Task: estimate the r2SCAN result for Ta5Nb (Cmmm).
Answer: ρλ figure of merit along the worst transport axis 5.42 ×10⁻¹⁶ Ω m²

Q: What does r2SCAN give for Hf3S (Cmcm)?
A: The ρλ figure of merit along the worst transport axis is 27.1 ×10⁻¹⁶ Ω m².

Task: estimate the r2SCAN result for Co3Ir2 (P2/c).
Answer: ρλ figure of merit along the worst transport axis 20.1 ×10⁻¹⁶ Ω m² and charge-current spin polarization Pj 30 %

Q: What does r2SCAN give for BiRe2O6 (C2/c)?
A: The ρλ figure of merit along the worst transport axis is 259 ×10⁻¹⁶ Ω m².

Q: What does r2SCAN give for Pd2Ga (Pnma)?
A: The ρλ figure of merit along the worst transport axis is 22.4 ×10⁻¹⁶ Ω m².

Q: What does r2SCAN give for Tc3Ru (P63/mmc)?
A: The ρλ figure of merit along the worst transport axis is 7.03 ×10⁻¹⁶ Ω m².

Q: What does r2SCAN give for SmRuSi (P4/nmm)?
A: The ρλ figure of merit along the worst transport axis is 16.7 ×10⁻¹⁶ Ω m².

Q: What does r2SCAN give for Ni6Pd5Pt (Immm)?
A: The ρλ figure of merit along the worst transport axis is 7.20 ×10⁻¹⁶ Ω m² and the charge-current spin polarization Pj is 24 %.